{"formula": "CsPuO4", "sg": "P21/c", "xc": "HSE06", "calculated energy gap [eV]": 3.21}
{"formula": "NaMoO(PO4)", "sg": "C2/c", "xc": "r2SCAN+U", "nearest-neighbour bond length d(P–O) [Å]": 1.54, "nearest-neighbour bond length d(Mo–O) [Å]": 1.90, "nearest-neighbour bond length d(Na–O) [Å]": 2.29}